| crystal | symmetry | functional | remark | highest optical phonon frequency at Γ [1/cm] |
|---|---|---|---|---|
| tetragonal SrCuGaN | P4/nmm | GGA-PBEsol | without LO-TO splitting | 708 |
| rhombohedral RbClF₆ | R3̄m | optB88-vdW | without LO-TO splitting | 594 |